Relaxed structures from a DFT study of interstitial N at the C core of the basal 30° Shockley partial in SiC (P63mc)

They can include metastable forms and reference structures, such as a clean host or a free molecule. Learned potentials proposed many of the starting structures, and made any amorphous part.

The defect in the dipole's cell (C448NSi448, charge -1), relaxed in r2SCAN:
897
Lattice="19.1785 -20.1684 -0.681 18.2296 20.1684 0.7312 0 0 12.3107" pbc="T T T"
C 15.388 -0.334 0.031
C 19.05 -2.834 0.141
Si 20.814 -2.2 0.12
C 17.273 -17.958 0.194
Si 20.85 -17.339 0.203
C 20.895 -5.354 0.233
Si 19.102 -4.729 0.215
C 13.736 -2.866 0.225
C 24.431 -2.8 0.177
Si 15.483 -2.221 0.155
Si 26.207 -2.137 0.192
C 10.113 -0.579 0.198
C 15.555 -15.435 0.284
C 20.896 -15.447 0.255
Si 19.121 -14.812 0.261
C 19.145 -12.916 0.289
C 24.51 -12.935 0.322
Si 15.587 -12.288 0.319
Si 20.931 -12.293 0.292
C 15.593 -10.405 0.315
C 20.934 -10.4 0.301
Si 17.37 -9.772 0.295
Si 22.716 -9.765 0.325
C 12.034 -7.895 0.341
C 17.361 -7.88 0.274
C 22.706 -7.862 0.315
Si 15.581 -7.26 0.285
Si 20.918 -7.245 0.278
C 15.561 -5.376 0.25
Si 13.778 -4.756 0.283
Si 24.472 -4.696 0.273
C 13.807 -12.904 0.358
C 10.258 -10.392 0.418
C 26.289 -10.403 0.389
Si 12.037 -9.774 0.364
Si 10.254 -7.287 0.397
Si 26.284 -7.211 0.392
C 10.249 -5.418 0.396
C 26.28 -5.298 0.356
Si 10.217 -2.403 0.399
Si 28.072 -9.767 0.456
C 28.066 -7.853 0.479
Si 8.468 -4.813 0.508
Si 29.895 -4.698 0.543
C 31.673 -5.349 0.597
C 8.454 -2.95 0.575
C 29.94 -2.8 0.602
C 3.219 -2.849 0.67
Si 5.003 -2.231 0.653
Si 31.754 -2.191 0.69
C 5.11 -0.335 0.733
C 31.881 -0.297 0.837
Si 3.349 0.305 0.772
Si 35.424 0.32 0.841
Si 30.143 0.344 0.908
C 3.443 2.195 0.887
C 30.203 2.242 1.023
Si 7.108 2.746 1.006
Si 33.743 2.845 0.961
C 7.114 4.663 1.026
Si 5.323 5.322 0.981
Si 28.481 2.971 1.138
Si 10.697 5.295 1.139
Si 32.02 5.375 1.066
C 10.692 7.215 1.135
Si 7.117 7.858 1.05
C 8.939 2.13 1.18
C 28.492 4.826 1.158
Si 26.711 5.42 1.235
C 26.709 7.296 1.226
Si 12.473 7.852 1.209
Si 28.489 7.904 1.166
C 12.465 9.755 1.218
Si 24.927 10.396 1.222
C 24.929 12.276 1.217
Si 12.473 12.924 1.249
C 24.998 2.252 1.31
Si 12.526 2.79 1.335
C 12.5 4.687 1.252
C 23.183 4.751 1.316
Si 16.074 5.346 1.322
Si 21.404 5.37 1.337
C 16.052 7.244 1.282
C 21.384 7.262 1.305
Si 17.827 7.874 1.301
Si 23.154 7.894 1.28
C 17.818 9.763 1.291
C 23.15 9.772 1.262
Si 14.249 10.389 1.262
Si 19.596 10.396 1.29
C 14.253 12.292 1.283
C 19.603 12.289 1.299
Si 17.828 12.914 1.308
Si 23.157 12.898 1.269
C 17.852 14.803 1.341
C 23.169 14.775 1.304
Si 16.082 15.438 1.34
Si 21.41 15.426 1.339
Si 25.072 0.352 1.431
C 14.345 2.189 1.402
C 19.704 2.214 1.418
Si 17.913 2.834 1.415
Si 23.223 2.863 1.365
C 17.864 4.724 1.351
C 16.132 17.333 1.402
Si 17.924 17.962 1.421
C 23.341 -0.298 1.518
Si 14.471 0.292 1.544
Si 19.797 0.319 1.52
C 18.003 19.857 1.502
C 12.727 -0.357 1.595
C 18.045 -0.321 1.553
Si 9.164 0.261 1.598
C 19.938 -17.961 1.726
Si 18.173 -17.331 1.741
C 16.385 -2.844 1.704
C 21.729 -2.823 1.683
Si 18.141 -2.209 1.665
Si 23.499 -2.182 1.68
C 18.219 -15.441 1.794
Si 16.45 -14.806 1.822
Si 21.799 -14.817 1.804
C 21.822 -12.917 1.831
Si 18.254 -12.291 1.832
C 18.26 -10.402 1.834
Si 20.039 -9.769 1.835
C 14.7 -7.889 1.834
C 20.029 -7.872 1.818
Si 18.245 -7.252 1.807
C 12.912 -5.403 1.843
C 18.222 -5.364 1.766
C 23.581 -5.334 1.814
Si 16.435 -4.736 1.773
Si 21.78 -4.718 1.766
C 27.206 -2.72 1.812
Si 12.836 -2.245 1.76
C 16.473 -12.913 1.85
Si 12.925 -12.274 1.907
Si 23.612 -12.299 1.856
C 12.929 -10.398 1.897
C 23.612 -10.399 1.87
Si 14.705 -9.774 1.858
Si 25.395 -9.76 1.917
C 9.363 -7.897 1.95
C 25.387 -7.847 1.921
Si 12.922 -7.276 1.867
Si 23.597 -7.231 1.859
Si 11.135 -4.802 1.924
Si 27.19 -4.654 1.901
C 11.116 -2.941 1.911
Si 9.366 -9.772 1.966
Si 7.587 -7.283 2.021
Si 28.966 -7.222 2.035
C 7.588 -5.415 2.053
C 28.975 -5.316 2.051
Si 5.83 -4.76 2.11
Si 29.052 -2.159 2.142
Si 32.582 -4.722 2.16
C 5.846 -2.871 2.176
C 32.632 -2.824 2.228
Si 2.352 -2.211 2.222
Si 7.614 -2.248 2.155
Si 34.432 -2.201 2.268
C 2.433 -0.316 2.296
Si 0.677 0.316 2.319
Si 5.977 0.294 2.317
Si 27.634 0.549 2.343
C 7.657 -0.378 2.376
C 34.521 -0.306 2.368
Si 32.764 0.33 2.402
C 29.274 -0.292 2.452
C 6.121 2.178 2.484
C 32.847 2.219 2.495
Si 4.352 2.821 2.45
C 4.399 4.714 2.502
Si 31.094 2.861 2.564
C 31.127 4.75 2.611
Si 8.012 5.314 2.587
C 8.01 7.228 2.598
C 27.62 2.368 2.701
Si 9.831 2.808 2.719
C 9.813 4.698 2.682
Si 29.372 5.418 2.689
C 29.378 7.295 2.697
Si 9.797 7.852 2.666
C 9.788 9.76 2.685
Si 11.571 10.395 2.749
Si 25.852 2.917 2.82
C 25.828 4.789 2.793
Si 13.393 5.33 2.801
Si 24.055 5.395 2.839
C 13.375 7.234 2.763
C 18.721 7.253 2.846
C 24.044 7.279 2.816
Si 15.154 7.865 2.81
Si 20.493 7.881 2.842
Si 25.819 7.903 2.772
C 15.145 9.76 2.807
C 20.485 9.767 2.827
C 25.816 9.775 2.753
Si 16.926 10.393 2.828
Si 22.262 10.398 2.807
C 11.57 12.303 2.774
C 16.932 12.29 2.842
C 22.266 12.283 2.811
Si 15.153 12.916 2.831
Si 20.495 12.912 2.839
C 11.653 2.186 2.891
C 22.356 2.229 2.922
Si 15.234 2.821 2.937
Si 20.574 2.846 2.943
C 15.19 4.713 2.862
C 20.527 4.734 2.886
Si 18.744 5.358 2.883
C 15.178 14.808 2.863
C 20.515 14.798 2.872
Si 18.75 15.435 2.89
C 18.795 17.329 2.949
C 26.053 -0.247 2.985
Si 22.442 0.334 3.036
C 17.036 2.206 2.964
C 10.152 -0.387 3.148
C 15.386 -0.329 3.107
C 20.696 -0.312 3.078
Si 11.836 0.29 3.127
Si 17.136 0.31 3.073
C 19.047 -2.834 3.219
Si 15.482 -2.217 3.232
Si 20.81 -2.2 3.199
C 17.273 -17.957 3.271
Si 20.839 -17.333 3.28
C 20.89 -15.441 3.332
Si 19.117 -14.809 3.339
C 15.561 -5.374 3.328
C 20.894 -5.354 3.311
Si 19.101 -4.728 3.293
C 13.738 -2.86 3.3
C 24.447 -2.787 3.254
Si 26.235 -2.117 3.275
C 15.555 -15.434 3.36
C 13.808 -12.904 3.435
C 19.143 -12.913 3.367
C 24.503 -12.924 3.4
Si 15.587 -12.287 3.397
Si 20.928 -12.291 3.37
C 15.593 -10.404 3.394
C 20.933 -10.399 3.378
Si 12.037 -9.772 3.443
Si 17.369 -9.771 3.373
Si 22.715 -9.765 3.401
C 12.033 -7.893 3.419
C 17.361 -7.879 3.352
C 22.705 -7.863 3.393
Si 15.58 -7.258 3.363
Si 20.917 -7.245 3.356
C 26.282 -5.298 3.432
Si 13.778 -4.749 3.361
Si 24.478 -4.69 3.35
Si 10.218 -2.258 3.429
C 10.257 -10.39 3.497
C 26.289 -10.399 3.467
Si 28.072 -9.764 3.533
Si 10.252 -7.283 3.477
Si 26.285 -7.21 3.469
C 10.246 -5.418 3.475
C 28.067 -7.851 3.556
Si 8.481 -4.779 3.58
Si 29.894 -4.699 3.626
C 8.477 -2.907 3.644
C 31.672 -5.349 3.676
C 3.212 -2.848 3.748
C 29.936 -2.802 3.692
Si 4.99 -2.218 3.736
Si 31.749 -2.186 3.775
C 5.05 -0.326 3.829
C 31.861 -0.293 3.933
Si 3.318 0.312 3.858
Si 35.427 0.321 3.917
Si 8.662 0.251 4.032
Si 30.103 0.352 4.003
C 3.425 2.204 3.964
Si 33.743 2.846 4.038
C 30.206 2.24 4.107
Si 7.051 2.795 4.061
C 7.09 4.695 4.098
Si 5.307 5.34 4.057
Si 32.021 5.375 4.143
Si 7.114 7.863 4.129
C 8.842 2.152 4.162
Si 28.476 2.927 4.225
C 28.488 4.802 4.24
Si 10.711 5.327 4.235
C 10.697 7.235 4.22
Si 28.488 7.907 4.244
C 12.51 4.706 4.341
Si 26.713 5.414 4.313
C 26.711 7.293 4.304
Si 12.478 7.861 4.291
C 12.468 9.761 4.297
C 23.149 9.772 4.34
Si 14.251 10.393 4.34
Si 24.926 10.397 4.301
C 24.926 12.275 4.298
Si 12.473 12.925 4.327
Si 23.157 12.905 4.345
C 24.998 2.261 4.384
Si 12.546 2.81 4.429
Si 23.223 2.864 4.44
C 17.864 4.724 4.429
C 23.182 4.752 4.393
Si 16.074 5.347 4.401
Si 21.403 5.371 4.413
C 16.052 7.246 4.36
C 21.384 7.262 4.383
Si 17.827 7.874 4.379
Si 23.154 7.894 4.357
C 17.818 9.764 4.369
Si 19.596 10.397 4.368
C 14.254 12.294 4.36
C 19.602 12.29 4.377
Si 17.828 12.914 4.386
C 17.852 14.804 4.419
C 23.17 14.786 4.379
Si 16.082 15.438 4.418
Si 21.408 15.429 4.417
Si 25.11 0.369 4.491
C 14.359 2.198 4.487
C 19.704 2.215 4.497
Si 17.913 2.834 4.494
C 16.133 17.334 4.479
Si 17.924 17.963 4.499
C 18.042 -0.32 4.632
C 23.36 -0.289 4.578
Si 14.478 0.299 4.632
Si 19.794 0.319 4.599
C 18.006 19.859 4.578
Si 18.139 -2.209 4.743
C 12.748 -0.344 4.683
C 19.932 -17.959 4.806
Si 18.17 -17.329 4.82
C 18.221 -5.364 4.844
Si 21.781 -4.716 4.842
C 16.383 -2.842 4.782
C 21.731 -2.82 4.758
Si 12.834 -2.229 4.833
Si 23.502 -2.174 4.753
C 18.217 -15.439 4.873
Si 16.449 -14.805 4.9
Si 21.793 -14.812 4.882
C 16.472 -12.912 4.928
C 21.819 -12.913 4.909
Si 18.253 -12.29 4.91
Si 23.608 -12.294 4.935
C 18.26 -10.402 4.912
C 23.611 -10.395 4.949
Si 14.704 -9.771 4.935
Si 20.039 -9.768 4.913
C 14.698 -7.885 4.911
C 20.029 -7.872 4.896
Si 12.918 -7.267 4.944
Si 18.245 -7.252 4.884
Si 23.597 -7.23 4.935
C 12.906 -5.391 4.918
C 23.581 -5.334 4.888
Si 16.434 -4.735 4.85
C 27.197 -2.73 4.893
Si 12.926 -12.273 4.984
C 12.929 -10.397 4.975
Si 9.366 -9.77 5.045
Si 25.395 -9.758 4.996
C 9.363 -7.894 5.028
C 25.388 -7.845 4.998
Si 11.13 -4.764 4.983
Si 27.188 -4.657 4.98
C 11.106 -2.891 4.955
Si 7.588 -7.273 5.095
Si 28.965 -7.224 5.114
C 7.592 -5.402 5.121
C 28.973 -5.319 5.13
Si 5.832 -4.752 5.184
Si 32.584 -4.722 5.237
C 5.849 -2.865 5.25
Si 7.623 -2.244 5.226
Si 29.022 -2.147 5.221
C 32.637 -2.827 5.304
Si 2.349 -2.209 5.302
Si 34.435 -2.201 5.345
C 7.637 -0.364 5.411
C 2.422 -0.314 5.387
C 34.531 -0.306 5.443
Si 0.67 0.318 5.403
Si 5.939 0.298 5.394
C 29.163 -0.262 5.513
Si 32.777 0.331 5.471
Si 4.337 2.829 5.526
C 6.102 2.188 5.552
C 32.851 2.221 5.573
Si 31.099 2.864 5.638
C 4.39 4.721 5.578
Si 9.8 2.742 5.739
C 9.803 4.669 5.734
C 31.129 4.751 5.687
Si 8.009 5.315 5.659
C 8.011 7.23 5.675
Si 9.796 7.861 5.745
C 27.592 2.371 5.775
Si 29.373 5.421 5.758
C 13.378 7.238 5.846
C 29.379 7.296 5.771
Si 25.819 7.903 5.848
C 9.788 9.766 5.765
C 25.817 9.775 5.83
Si 11.571 10.397 5.827
Si 25.837 2.927 5.894
C 15.194 4.716 5.944
C 25.823 4.796 5.872
Si 13.398 5.334 5.886
Si 24.051 5.398 5.917
C 18.721 7.253 5.924
C 24.043 7.281 5.894
Si 15.156 7.867 5.89
Si 20.493 7.882 5.92
C 15.146 9.761 5.885
C 20.486 9.768 5.905
Si 16.926 10.394 5.906
Si 22.262 10.4 5.884
C 11.57 12.304 5.852
C 16.932 12.291 5.92
C 22.266 12.287 5.887
Si 15.154 12.916 5.909
Si 20.495 12.913 5.917
C 15.179 14.808 5.941
C 25.947 -0.285 6.04
C 11.637 2.171 5.95
C 17.039 2.207 6.045
C 22.359 2.229 6
Si 15.239 2.823 6.02
Si 20.576 2.845 6.021
C 20.528 4.734 5.964
Si 18.744 5.358 5.961
C 20.515 14.799 5.95
Si 18.749 15.435 5.968
C 18.793 17.329 6.029
Si 22.453 0.334 6.105
Si 27.59 0.553 6.138
C 15.391 -0.33 6.191
C 20.703 -0.312 6.153
Si 11.784 0.266 6.193
Si 17.137 0.31 6.154
C 19.048 -2.833 6.296
C 24.43 -2.8 6.333
Si 15.48 -2.217 6.31
Si 20.813 -2.199 6.275
Si 26.207 -2.137 6.347
C 17.273 -17.957 6.352
Si 20.838 -17.333 6.359
C 15.555 -15.434 6.44
C 20.889 -15.441 6.411
Si 19.117 -14.809 6.417
C 19.142 -12.913 6.445
Si 20.927 -12.29 6.448
C 17.361 -7.879 6.429
Si 15.58 -7.257 6.44
Si 20.917 -7.244 6.434
C 15.559 -5.374 6.405
C 20.895 -5.353 6.388
Si 13.776 -4.748 6.436
Si 19.102 -4.728 6.371
Si 24.472 -4.696 6.428
C 13.734 -2.86 6.376
C 10.194 -0.461 6.378
C 13.807 -12.904 6.513
C 24.502 -12.922 6.477
Si 15.586 -12.287 6.474
C 15.593 -10.403 6.471
C 20.933 -10.398 6.457
C 26.288 -10.399 6.545
Si 12.037 -9.77 6.519
Si 17.369 -9.771 6.451
Si 22.715 -9.763 6.48
C 12.033 -7.89 6.495
C 22.706 -7.861 6.471
Si 26.284 -7.21 6.548
C 10.252 -5.401 6.546
C 26.28 -5.298 6.512
Si 10.228 -2.242 6.518
C 10.258 -10.391 6.573
Si 28.071 -9.765 6.613
C 28.066 -7.851 6.635
Si 10.255 -7.271 6.55
Si 8.482 -4.773 6.65
Si 29.895 -4.698 6.699
C 8.48 -2.909 6.714
C 31.673 -5.348 6.753
C 3.216 -2.847 6.826
C 29.94 -2.8 6.758
Si 4.997 -2.219 6.813
Si 31.754 -2.191 6.845
C 5.062 -0.327 6.923
Si 8.665 0.247 6.908
Si 3.323 0.312 6.945
C 31.881 -0.296 6.992
Si 35.424 0.321 6.999
C 3.423 2.204 7.043
Si 30.144 0.345 7.063
Si 7.048 2.796 7.122
Si 33.743 2.845 7.117
Si 5.305 5.341 7.133
C 8.829 2.144 7.192
C 30.204 2.242 7.178
C 7.086 4.696 7.171
Si 32.02 5.375 7.221
Si 7.113 7.863 7.206
Si 28.481 2.971 7.293
C 28.492 4.826 7.313
Si 10.706 5.313 7.294
C 10.695 7.227 7.291
Si 28.489 7.905 7.321
C 12.504 4.691 7.416
Si 26.711 5.42 7.39
C 16.053 7.246 7.439
C 26.71 7.296 7.381
Si 12.476 7.859 7.368
Si 23.154 7.894 7.435
C 12.467 9.76 7.375
C 17.818 9.764 7.447
C 23.15 9.772 7.417
Si 14.25 10.392 7.418
Si 19.596 10.397 7.446
Si 24.927 10.399 7.377
C 14.254 12.293 7.438
C 24.928 12.278 7.371
Si 12.473 12.925 7.405
Si 23.158 12.907 7.421
C 24.998 2.251 7.465
Si 12.528 2.785 7.492
Si 23.222 2.863 7.52
C 17.866 4.725 7.508
C 23.183 4.751 7.472
Si 16.076 5.348 7.48
Si 21.404 5.37 7.492
C 21.384 7.262 7.46
Si 17.827 7.874 7.458
C 19.602 12.29 7.454
Si 17.827 12.914 7.464
C 17.851 14.804 7.497
C 23.172 14.788 7.454
Si 16.081 15.438 7.496
Si 21.41 15.43 7.493
Si 25.072 0.352 7.586
C 14.351 2.193 7.563
C 19.705 2.214 7.575
Si 17.915 2.834 7.573
C 16.131 17.334 7.559
Si 17.922 17.964 7.578
C 18.047 -0.321 7.71
C 23.341 -0.298 7.673
Si 14.479 0.295 7.713
Si 19.798 0.319 7.676
C 18.003 19.859 7.662
C 21.728 -2.823 7.838
Si 18.14 -2.209 7.82
Si 23.498 -2.182 7.836
C 12.755 -0.354 7.765
C 19.938 -17.96 7.887
Si 18.174 -17.33 7.9
C 18.222 -5.364 7.921
Si 16.434 -4.736 7.927
Si 21.78 -4.718 7.921
C 16.384 -2.844 7.859
Si 12.839 -2.235 7.912
C 18.219 -15.44 7.951
Si 16.45 -14.805 7.978
Si 21.796 -14.815 7.96
C 16.473 -12.913 8.006
C 21.82 -12.915 7.986
Si 18.254 -12.29 7.988
Si 23.609 -12.294 8.013
C 18.261 -10.402 7.99
C 23.611 -10.396 8.027
Si 14.705 -9.772 8.013
Si 20.039 -9.769 7.992
C 14.699 -7.886 7.988
C 20.029 -7.872 7.974
Si 12.919 -7.268 8.021
Si 18.245 -7.252 7.962
Si 23.597 -7.231 8.015
C 12.908 -5.394 7.996
C 23.58 -5.334 7.969
C 27.206 -2.72 7.967
Si 12.925 -12.274 8.062
C 12.929 -10.397 8.051
Si 9.366 -9.77 8.119
Si 25.395 -9.76 8.074
C 9.365 -7.893 8.101
C 25.387 -7.847 8.077
Si 11.133 -4.771 8.067
Si 27.19 -4.654 8.057
C 11.108 -2.903 8.057
Si 7.589 -7.277 8.169
Si 28.965 -7.222 8.192
C 7.595 -5.407 8.193
C 28.975 -5.316 8.206
Si 5.837 -4.754 8.259
Si 32.582 -4.721 8.316
C 5.862 -2.865 8.326
Si 7.641 -2.238 8.28
Si 29.051 -2.158 8.297
C 32.632 -2.824 8.384
Si 2.351 -2.21 8.379
Si 34.432 -2.201 8.424
C 7.73 -0.353 8.422
C 2.431 -0.315 8.47
C 34.521 -0.306 8.525
Si 0.677 0.317 8.484
Si 6 0.29 8.469
Si 27.635 0.55 8.499
C 29.274 -0.292 8.607
Si 32.764 0.33 8.558
C 6.11 2.183 8.622
Si 4.345 2.822 8.601
C 32.847 2.22 8.651
Si 31.095 2.862 8.719
C 4.394 4.717 8.656
Si 8.004 5.314 8.732
Si 9.781 2.768 8.767
C 9.801 4.674 8.797
C 31.127 4.75 8.766
Si 29.372 5.419 8.845
C 8.009 7.228 8.751
Si 9.795 7.849 8.822
C 9.788 9.758 8.842
C 27.62 2.369 8.856
C 25.828 4.79 8.948
C 13.375 7.232 8.922
C 29.378 7.295 8.852
Si 25.819 7.903 8.926
C 25.817 9.776 8.907
Si 11.57 10.394 8.905
C 11.569 12.303 8.929
C 11.604 2.132 9.02
Si 25.852 2.917 8.975
C 15.19 4.713 9.021
C 20.528 4.734 9.042
Si 13.391 5.325 8.959
Si 18.745 5.359 9.039
Si 24.055 5.395 8.994
C 18.721 7.253 9.002
C 24.044 7.28 8.971
Si 15.153 7.864 8.967
Si 20.493 7.882 8.998
C 15.144 9.759 8.963
C 20.486 9.767 8.982
Si 16.925 10.393 8.984
Si 22.262 10.399 8.96
C 16.931 12.29 8.998
C 22.265 12.284 8.961
Si 15.153 12.915 8.987
Si 20.495 12.912 8.993
C 15.178 14.808 9.019
C 20.515 14.798 9.026
Si 18.75 15.435 9.045
C 26.053 -0.247 9.14
C 17.037 2.206 9.122
C 22.356 2.229 9.078
Si 15.234 2.82 9.094
Si 20.576 2.846 9.099
C 18.795 17.329 9.106
C 20.697 -0.312 9.234
Si 17.142 0.31 9.233
Si 22.443 0.334 9.192
C 15.398 -0.333 9.269
Si 11.79 0.234 9.251
C 17.273 -17.957 9.428
Si 20.851 -17.338 9.44
Si 19.101 -4.729 9.449
C 19.047 -2.834 9.374
C 24.447 -2.787 9.409
Si 15.484 -2.22 9.389
Si 20.81 -2.2 9.354
Si 26.235 -2.118 9.431
C 15.556 -15.435 9.516
C 20.896 -15.446 9.49
Si 19.121 -14.812 9.496
C 19.144 -12.916 9.523
Si 20.93 -12.293 9.527
C 15.593 -10.404 9.548
C 20.933 -10.4 9.535
Si 17.37 -9.772 9.529
C 17.362 -7.88 9.507
C 22.705 -7.863 9.549
Si 15.581 -7.259 9.517
Si 20.917 -7.245 9.512
C 15.562 -5.376 9.483
C 20.894 -5.354 9.467
Si 13.779 -4.753 9.513
Si 24.478 -4.69 9.506
C 13.739 -2.867 9.456
N 10.252 -0.523 9.51
C 13.808 -12.904 9.591
C 24.502 -12.925 9.554
Si 15.587 -12.288 9.552
C 26.289 -10.403 9.624
Si 12.038 -9.773 9.597
Si 22.715 -9.765 9.559
C 12.035 -7.894 9.573
Si 10.255 -7.285 9.627
Si 26.285 -7.211 9.625
C 10.253 -5.42 9.623
C 26.282 -5.298 9.588
Si 10.242 -2.277 9.606
C 10.258 -10.39 9.65
Si 28.071 -9.767 9.69
C 28.067 -7.853 9.712
Si 8.488 -4.793 9.718
C 31.672 -5.349 9.831
Si 29.894 -4.699 9.781
C 8.493 -2.92 9.777
C 29.936 -2.802 9.847
C 3.218 -2.849 9.9
Si 5.002 -2.232 9.886
Si 31.749 -2.187 9.93
Si 8.755 0.316 9.905
C 5.103 -0.339 9.997
Si 3.349 0.304 10.021
C 31.86 -0.293 10.088
Si 35.426 0.32 10.075
C 3.445 2.196 10.126
Si 30.103 0.353 10.158
C 8.822 2.182 10.217
Si 7.054 2.799 10.18
Si 33.743 2.846 10.194
C 7.088 4.696 10.25
Si 5.309 5.339 10.211
C 30.206 2.24 10.262
Si 32.021 5.375 10.298
Si 7.115 7.857 10.285
Si 28.475 2.928 10.38
C 28.487 4.802 10.395
Si 10.694 5.284 10.38
C 10.69 7.208 10.372
Si 12.471 7.85 10.445
Si 28.488 7.907 10.398
C 24.928 12.275 10.447
C 24.998 2.261 10.54
C 12.498 4.677 10.488
C 23.182 4.752 10.548
Si 26.713 5.414 10.468
C 16.053 7.245 10.516
C 21.384 7.262 10.538
C 26.711 7.293 10.459
Si 17.827 7.874 10.535
Si 23.154 7.894 10.512
C 12.464 9.754 10.452
C 17.818 9.763 10.524
C 23.15 9.772 10.494
Si 14.248 10.389 10.496
Si 19.596 10.396 10.523
Si 24.927 10.397 10.453
C 14.253 12.291 10.516
C 19.603 12.289 10.532
Si 12.472 12.924 10.483
Si 17.828 12.913 10.542
Si 23.157 12.9 10.495
C 23.169 14.777 10.524
Si 25.111 0.369 10.647
C 14.343 2.186 10.635
Si 12.517 2.775 10.562
Si 17.914 2.834 10.649
Si 23.223 2.864 10.595
C 17.865 4.724 10.585
Si 16.075 5.346 10.556
Si 21.404 5.371 10.569
C 17.852 14.803 10.574
Si 16.082 15.438 10.573
Si 21.41 15.427 10.569
C 16.133 17.333 10.635
C 23.361 -0.289 10.734
C 19.704 2.214 10.653
Si 17.924 17.963 10.655
C 18.004 19.858 10.737
C 12.738 -0.369 10.822
C 18.047 -0.322 10.79
Si 14.476 0.29 10.78
Si 19.797 0.319 10.756
C 16.385 -2.845 10.938
C 21.732 -2.82 10.913
Si 18.141 -2.21 10.899
Si 23.503 -2.174 10.908
C 19.94 -17.963 10.962
Si 18.174 -17.332 10.976
C 18.22 -15.442 11.029
Si 21.805 -14.823 11.039
Si 18.245 -7.253 11.04
C 18.222 -5.365 10.999
C 23.582 -5.335 11.044
Si 16.435 -4.738 11.005
Si 21.782 -4.717 10.998
C 27.197 -2.73 11.048
Si 12.841 -2.252 10.991
Si 16.451 -14.807 11.056
C 16.473 -12.914 11.083
C 21.824 -12.921 11.065
Si 12.926 -12.274 11.139
Si 18.255 -12.292 11.065
Si 23.613 -12.3 11.092
C 12.929 -10.398 11.129
C 18.261 -10.403 11.068
C 23.612 -10.399 11.106
Si 14.705 -9.773 11.091
Si 20.04 -9.769 11.069
C 14.7 -7.888 11.066
C 20.029 -7.873 11.052
Si 12.921 -7.274 11.099
Si 23.597 -7.231 11.09
C 12.91 -5.4 11.075
Si 11.132 -4.795 11.141
Si 27.188 -4.657 11.135
C 11.108 -2.925 11.13
Si 9.366 -9.773 11.198
Si 25.395 -9.761 11.151
C 9.365 -7.898 11.18
C 25.388 -7.847 11.154
Si 7.589 -7.282 11.246
Si 28.965 -7.225 11.269
C 7.591 -5.411 11.27
C 28.973 -5.32 11.285
Si 5.818 -4.785 11.337
Si 32.583 -4.723 11.393
C 5.829 -2.914 11.401
Si 7.603 -2.379 11.354
Si 29.022 -2.147 11.376
C 7.742 -0.535 11.42
C 32.637 -2.827 11.459
Si 2.354 -2.213 11.455
Si 34.435 -2.201 11.5
C 2.434 -0.318 11.538
Si 6.05 0.284 11.525
C 34.528 -0.306 11.599
Si 0.678 0.315 11.557
Si 32.776 0.331 11.627
C 29.163 -0.262 11.669
C 9.035 -0.061 11.746
C 6.175 2.165 11.713
C 32.851 2.221 11.728
Si 4.376 2.809 11.688
C 4.408 4.705 11.735
Si 31.099 2.864 11.793
C 31.129 4.751 11.843
Si 8.012 5.294 11.815
C 8.011 7.216 11.831
C 27.592 2.372 11.93
Si 9.779 2.658 11.89
C 9.794 4.62 11.892
Si 29.373 5.421 11.914
C 29.379 7.296 11.926
Si 9.794 7.847 11.898
C 9.787 9.757 11.919
Si 25.838 2.928 12.05
C 25.823 4.796 12.027
Si 13.39 5.322 12.031
C 13.375 7.229 11.996
C 24.043 7.282 12.049
Si 15.153 7.863 12.043
Si 25.818 7.902 12.003
C 15.143 9.758 12.04
C 25.817 9.775 11.985
Si 11.569 10.392 11.982
Si 22.262 10.398 12.039
C 11.569 12.302 12.007
C 22.267 12.285 12.041
C 11.62 2.124 12.098
C 15.189 4.711 12.095
C 20.528 4.734 12.12
Si 18.745 5.358 12.117
Si 24.051 5.399 12.072
C 18.721 7.253 12.08
Si 20.493 7.882 12.075
C 20.486 9.767 12.06
Si 16.925 10.392 12.061
C 16.932 12.289 12.075
Si 15.153 12.914 12.064
Si 20.496 12.912 12.071
C 15.179 14.807 12.096
C 20.517 14.798 12.104
Si 18.751 15.434 12.123
C 25.947 -0.285 12.196
C 17.033 2.205 12.197
C 22.36 2.229 12.156
Si 15.23 2.818 12.168
Si 20.577 2.845 12.176
C 18.797 17.329 12.183
C 20.705 -0.312 12.309
Si 11.809 0.238 12.326
Si 17.137 0.309 12.307
Si 22.454 0.334 12.261
Si 27.59 0.553 12.292
